HSE06 with spin–orbit coupling predicts that the In₀.₁₈₇₅Al₀.₅₆₂₅Ga₀.₂₅P/Al₀.₁₈₇₅Ga₀.₈₁₂₅As interface on a (001) GaAs substrate has a ΔE_c (second layer relative to the first layer) of 0.169 eV, a ΔE_v (first layer relative to the second layer) of -0.599 eV, a theoretical E_g(first layer) of 1.965 eV and a theoretical E_g(second layer) of 1.534 eV.
HSE06 with spin–orbit coupling predicts that the CdS₀.₅₆₂₅Te₀.₄₃₇₅/Al₀.₃₇₅Ga₀.₆₂₅Sb interface on a (110) GaSb substrate (remark: this method failed a lab check: barrier for electrons) has a ΔE_c (second layer relative to the first layer) of 0.814 eV.
HSE06 with spin–orbit coupling gives Ge/Hg0.3125Zn0.6875S0.75Te0.25 on Ge(110) (remark: this method failed a lab check: barrier for electrons) a ΔE_c (second layer relative to the first layer) of -0.366 eV.
a dielectric-dependent hybrid with spin–orbit coupling gives the β-Ga₂O₃/β-Al₀.₇₅In₀.₂₅GaO₃ interface on a (010) β-Ga₂O₃ substrate a ΔE_c (second layer relative to the first layer) of 0.518 eV, a theoretical E_g(first layer) of 5.041 eV and a theoretical E_g(second layer) of 5.541 eV.
HSE06 with spin–orbit coupling gives the In₀.₃₇₅Al₀.₄₃₇₅Ga₀.₁₈₇₅As₀.₄₃₇₅Sb₀.₅₆₂₅/In₀.₅₆₂₅Ga₀.₄₃₇₅As₀.₆₂₅Sb₀.₃₇₅ interface on a (001) GaSb substrate a ΔE_c (second layer relative to the first layer) of -0.594 eV, a ΔE_v (first layer relative to the second layer) of -0.117 eV, a theoretical E_g(first layer) of 0.903 eV and a theoretical E_g(second layer) of 0.192 eV.
HSE06 with spin–orbit coupling predicts that the gallium arsenide/Ge₀.₉₆₈₇₅Sn₀.₀₃₁₂₅ interface on a (110) GaAs substrate (remark: this method failed a lab check: barrier for electrons) has a ΔE_c (second layer relative to the first layer) of -0.075 eV.
HSE06 with spin–orbit coupling predicts that the MgS₀.₈₁₂₅Te₀.₁₈₇₅/Hg₀.₁₂₅Cd₀.₈₇₅S interface on a (110) InP substrate has a ΔE_c (second layer relative to the first layer) of -1.438 eV, a ΔE_v (first layer relative to the second layer) of 0.232 eV, a theoretical E_g(first layer) of 3.035 eV and a theoretical E_g(second layer) of 1.829 eV.
HSE06 with spin–orbit coupling predicts that the gallium antimonide/Al₀.₆₂₅Ga₀.₃₇₅As₀.₁₈₇₅Sb₀.₈₁₂₅ interface on a (001) GaSb substrate has a ΔE_c (second layer relative to the first layer) of 0.368 eV, a ΔE_v (first layer relative to the second layer) of 0.351 eV, a theoretical E_g(first layer) of 0.589 eV and a theoretical E_g(second layer) of 1.308 eV.
HSE06 with spin–orbit coupling predicts that the Al₀.₈₇₅Ga₀.₁₂₅As₀.₇₅P₀.₂₅/germanium interface on a (110) Ge substrate (remark: this method failed a lab check: barrier for electrons) has a ΔE_c (second layer relative to the first layer) of -0.007 eV.
HSE06 with spin–orbit coupling predicts that the AlAs₀.₇₅P₀.₂₅/Al₀.₄₃₇₅Ga₀.₅₆₂₅As interface on a (001) Al₀.₄₃₇₅Ga₀.₅₆₂₅As substrate has a ΔE_c (second layer relative to the first layer) of 0.385 eV, a ΔE_v (first layer relative to the second layer) of -0.406 eV, a theoretical E_g(first layer) of 1.931 eV and a theoretical E_g(second layer) of 1.910 eV.
HSE06 with spin–orbit coupling predicts that Al0.5625Ga0.4375Sb/InAs0.8125Sb0.1875 on GaSb(001) has a ΔE_c (second layer relative to the first layer) of -1.279 eV, a ΔE_v (first layer relative to the second layer) of 0.158 eV, a theoretical E_g(first layer) of 1.232 eV and a theoretical E_g(second layer) of 0.111 eV.
HSE06 with spin–orbit coupling predicts that the Al₀.₃₁₂₅Ga₀.₆₈₇₅As/AlAs₀.₃₁₂₅P₀.₆₈₇₅ interface on a (110) GaAs substrate has a ΔE_c (second layer relative to the first layer) of -0.349 eV, a ΔE_v (first layer relative to the second layer) of 0.616 eV, a theoretical E_g(first layer) of 1.719 eV and a theoretical E_g(second layer) of 1.986 eV.
HSE06 with spin–orbit coupling predicts that Hg0.5625Cd0.1875Mg0.25Se/Hg0.375Cd0.4375Mg0.1875S0.625Te0.375 on GaSb(001) has a ΔE_c (second layer relative to the first layer) of 0.317 eV, a ΔE_v (first layer relative to the second layer) of -0.187 eV, a theoretical E_g(first layer) of 0.846 eV and a theoretical E_g(second layer) of 0.975 eV.
a dielectric-dependent hybrid with spin–orbit coupling gives the YGaO₃/Na₀.₅Ag₀.₅SbO₃ interface on a (001) Na₀.₅Ag₀.₅SbO₃ substrate (remark: this method failed a lab check: barrier for electrons) a ΔE_c (second layer relative to the first layer) of -3.697 eV.
HSE06 with spin–orbit coupling predicts that the zinc telluride/Hg₀.₅Cd₀.₃₇₅Mg₀.₁₂₅S₀.₅₆₂₅Te₀.₄₃₇₅ interface on a (001) ZnTe substrate has a ΔE_c (second layer relative to the first layer) of -1.462 eV, a ΔE_v (first layer relative to the second layer) of 0.256 eV, a theoretical E_g(first layer) of 1.989 eV and a theoretical E_g(second layer) of 0.782 eV.
HSE06 with spin–orbit coupling gives GaP0.4375Sb0.5625/GaAs0.25Sb0.75 on InP(001) a ΔE_c (second layer relative to the first layer) of -0.096 eV, a ΔE_v (first layer relative to the second layer) of -0.272 eV, a theoretical E_g(first layer) of 1.002 eV and a theoretical E_g(second layer) of 0.634 eV.
HSE06 with spin–orbit coupling predicts that the AlAs₀.₉₃₇₅Sb₀.₀₆₂₅/In₀.₃₁₂₅Al₀.₁₈₇₅Ga₀.₅As interface on a (001) AlP₀.₅₆₂₅Sb₀.₄₃₇₅ substrate has a ΔE_c (second layer relative to the first layer) of -0.249 eV, a ΔE_v (first layer relative to the second layer) of -0.329 eV, a theoretical E_g(first layer) of 1.750 eV and a theoretical E_g(second layer) of 1.172 eV.
HSE06 with spin–orbit coupling gives the Hg₀.₅₆₂₅Zn₀.₄₃₇₅S/Zn₀.₈₁₂₅Mg₀.₁₈₇₅S₀.₅Se₀.₅ interface on a (001) GaAs substrate a ΔE_c (second layer relative to the first layer) of 1.304 eV, a ΔE_v (first layer relative to the second layer) of 0.115 eV, a theoretical E_g(first layer) of 1.402 eV and a theoretical E_g(second layer) of 2.820 eV.
HSE06 with spin–orbit coupling gives the Hg₀.₃₇₅Zn₀.₆₂₅S₀.₆₈₇₅Te₀.₃₁₂₅/Zn₀.₅Cd₀.₅S interface on a (001) GaAs substrate a ΔE_c (second layer relative to the first layer) of 0.329 eV, a ΔE_v (first layer relative to the second layer) of 1.102 eV, a theoretical E_g(first layer) of 1.134 eV and a theoretical E_g(second layer) of 2.565 eV.
HSE06 with spin–orbit coupling gives Cd0.625Mg0.375Te/CdTe on CdTe(110) a ΔE_c (second layer relative to the first layer) of -0.319 eV, a ΔE_v (first layer relative to the second layer) of -0.236 eV, a theoretical E_g(first layer) of 1.821 eV and a theoretical E_g(second layer) of 1.266 eV.
a dielectric-dependent hybrid with spin–orbit coupling gives the Ba₀.₅Sr₀.₅TiO₃/PbZr₀.₂₅Hf₀.₇₅O₃ interface on a (001) PrScO₃ substrate (remark: this method failed a lab check: barrier for electrons) a ΔE_c (second layer relative to the first layer) of 0.178 eV.
HSE06 with spin–orbit coupling predicts that the Al₀.₆₈₇₅Ga₀.₃₁₂₅As/zinc selenide interface on a (110) Ge substrate (remark: this method failed a lab check: barrier for electrons) has a ΔE_c (second layer relative to the first layer) of -0.293 eV.
HSE06 with spin–orbit coupling gives the Al₀.₃₁₂₅Ga₀.₆₈₇₅As₀.₃₁₂₅P₀.₆₈₇₅/GaAs₀.₁₂₅P₀.₈₇₅ interface on a (001) GaP substrate a ΔE_c (second layer relative to the first layer) of 0.168 eV, a ΔE_v (first layer relative to the second layer) of -0.029 eV, a theoretical E_g(first layer) of 1.956 eV and a theoretical E_g(second layer) of 2.095 eV.
HSE06 with spin–orbit coupling predicts that the magnesium telluride/Hg₀.₆₂₅Zn₀.₃₇₅Te interface on a (001) CdTe substrate has a ΔE_c (second layer relative to the first layer) of -1.629 eV, a ΔE_v (first layer relative to the second layer) of -1.019 eV, a theoretical E_g(first layer) of 2.935 eV and a theoretical E_g(second layer) of 0.287 eV.